DFT results

formula; case; method; q_IAO(Al) [e]; mean intrinsic atomic orbital charge per glycinate ligand [e]; most positive H atomic charge (IAO) [e]
aqueous-phase [Al(C2H4NO2)3]; "octahedral, singlet, ligand bound by 3 amine N and 3 carboxyl O; ligand, in any protonation state: glycinate"; ωB97M-V/SMD//B3LYP-D4 with no outer waters; 1.40; -0.47; 0.349